{"compound": "VTe2", "space_group": "C2/m", "method": "r2SCAN+rVV10", "vibrational free energy at 50 K [meV/atom]": 23, "vibrational free energy at 100 K [meV/atom]": 18, "vibrational free energy at 200 K [meV/atom]": -7, "vibrational free energy at 298 K [meV/atom]": -43, "vibrational free energy at 600 K [meV/atom]": -198, "vibrational free energy at 1000 K [meV/atom]": -463}
{"compound": "Ga3AsTeSe2", "space_group": "Cm", "method": "r2SCAN+rVV10 and r2SCAN", "α_e": 0.242, "electron polaron binding energy [meV]": 5.8, "polaron mass for electrons [m₀]": 0.12, "hole polaron coupling constant (Froehlich alpha)": 0.481, "E_bind of the hole polaron [meV]": 12, "mean energy of the longitudinal polar phonons [meV]": 24}